With HSE06, we obtain for CuAs₂O₆ [C2/m, No. 12] a highest Γ-point phonon frequency without LO–TO splitting (HSE06) of 776 cm⁻¹, a Raman scattering efficiency of the strongest peak above 50 cm⁻¹ (HSE06) of 156.5 10⁻⁹ per cm and steradian, a total Raman scattering efficiency above 50 cm⁻¹ (HSE06, LO modes excluded) of 376.7 10⁻⁹ per cm and steradian, an area of the most intense Raman band as a percentage of the total spectral area (HSE06) of 42 % and a HSE06 Raman shift of the most intense line of 758 cm⁻¹.
Calculations on SrBiSe₂F [Pmn2₁, No. 31] with HSE06+D3 yield a highest Γ-point phonon frequency without LO–TO splitting (HSE06) of 322 cm⁻¹, a relative contribution of the most intense peak to the total infrared intensity at the HSE06 level of 19 %, a HSE06 integrated intensity of the strongest infrared band of 547 km/mol per formula unit, a total IR intensity per unit volume (HSE06) of 24.36 km/mol per Å³ and a ν (strongest IR line, HSE06) of 41 cm⁻¹.
Calculations on Li₃BS₃ [Pnma, No. 62] with HSE06+D3 yield a highest Γ-point phonon frequency without LO–TO splitting (HSE06) of 893 cm⁻¹, a Raman scattering efficiency of the strongest peak above 50 cm⁻¹ (HSE06) of 109.8 10⁻⁹ per cm and steradian, an area of the most intense Raman band as a percentage of the total spectral area (HSE06) of 19 % and a total Raman scattering efficiency above 50 cm⁻¹ (HSE06, LO modes excluded) of 576.0 10⁻⁹ per cm and steradian.
With HSE06, we obtain for Mn₃O₂F₄ [P4₂/mnm, No. 136] a highest Γ-point phonon frequency without LO–TO splitting (HSE06) of 715 cm⁻¹, a HSE06 integrated intensity of the strongest infrared band of 780 km/mol per formula unit, a total IR intensity per unit volume (HSE06) of 33.26 km/mol per Å³ and a relative contribution of the most intense peak to the total infrared intensity at the HSE06 level of 22 %.